| Formula | Space group | Method | net magnetization [μB/atom] |
|---|---|---|---|
| monoclinic Na2TiO3 | Cc, monoclinic | HSE06 | 0.0 |
| orthorhombic MnCrS2 | Pnnm, orthorhombic | r2SCAN | 0.0 |